DFT results

Mo (molybdenum) (space group #229), ordered alloy with Zr substituting for 1 of 16 Mo atoms, neutral Mo15Zr cell of symmetry Pm-3m, in tension along [100], other stresses relaxed | r²SCAN | bond length d of the most stretched Mo–Mo pair at a tensile strain of 0% 3.213 Å | bond length d of the most stretched Mo–Mo pair at a tensile strain of 1% 3.249 Å | bond length d of the most stretched Mo–Mo pair at a tensile strain of 2.5% 3.302 Å | bond length d of the most stretched Mo–Mo pair at a tensile strain of 5% 3.393 Å | bond length d of the most stretched Mo–Mo pair at a tensile strain of 7.5% 3.488 Å | bond length d of the most stretched Mo–Mo pair at a tensile strain of 10% 3.586 Å